Simulation summary

compound; space group; system; functional; remark; formation enthalpy [eV]
strontium thioaluminate; Cccm; neutral O interstitial, 28-atom host supercell, chemical potentials taken from the elemental phases; HSE06 hybrid DFT; doubtful: it includes the strain energy of another functional's geometry; -0.90
CoNi5Si6; Pmm2; neutral Ni antisite on the Co site, 48-atom host supercell, chemical potentials taken from the elemental phases; r2SCAN+rVV10; doubtful: it includes the strain energy of another functional's geometry; -0.24
SrMo2Si2C; P4/mmm; neutral H interstitial, 24-atom cell, from the pure elements; PET-OMat-S (machine-learned potential); -; 0.09
YGa3Al2; P-3m1; neutral Ga vacancy (14-fold site), 36-atom host supercell, chemical potentials taken from the elemental phases; HSE06 hybrid DFT; doubtful: it includes the strain energy of another functional's geometry; 0.95